First-principles data

Within r²SCAN+rVV10, Pt(MeCp)Me3 adsorbed on hydroxylated β-Ga2O3(010), with 5.8 terminal OH and 5.8 bridging OH per nm² (coverage 0.73 × 10¹⁴ cm⁻², molecular state) is found to have a d_min(C_ads···Ga_surf), nonbonded of 2.99 Å and a maximum change in Pt–C bond length upon adsorption of 0.016 Å.